DFT results

1. Ti(OiPr)4 adsorbed on bare β-Ga2O3(010), molecular adsorption, coverage 0.49 nm⁻²: r2SCAN+rVV10 (remark: the surface is metastable, as it has a lower form) shortest bond length between an Ti atom of the adsorbate and an O atom of the surface 1.98 Å, shortest bond length between an O atom of the adsorbate and an Ga atom of the surface 1.90 Å, largest change in Ti–O bond distance upon adsorption 0.250 Å, largest change in C–O bond distance upon adsorption 0.046 Å, largest change in C–H bond distance upon adsorption 0.011 Å
2. TiBr4 adsorbate on non-crystalline Al2O3 with an areal density of 7.2 OH groups per nm², molecular adsorption, coverage 0.90 nm⁻²: r2SCAN+rVV10 (remark: partly dissociated, with a bond stretched by over 18%; one small patch, and a learned potential made the glass; the surface is metastable, as it has a lower form; a bond of the surface opens) shortest bond length between an Ti atom of the adsorbate and an O atom of the surface 1.98 Å, shortest O-H···Br hydrogen bond length, from surface H to acceptor Br 2.17 Å, largest change in Br–Ti bond distance upon adsorption 0.533 Å
3. Ti(NMe2)4 adsorbed on Ru(0001), with a quarter layer of O in hcp hollows (2×2), coverage 0.99 per nm², intact: rev-vdW-DF2 shortest bond length between an Ti atom of the adsorbate and an O atom of the surface 1.98 Å
4. Ti(OMe)4 adsorbed on Ir(111), with a quarter layer of O in fcc hollows (2×2), molecular adsorption, coverage 0.98 nm⁻²: vdW-DF2 (remark: a bond of the surface opens) shortest bond length between an Ti atom of the adsorbate and an O atom of the surface 1.78 Å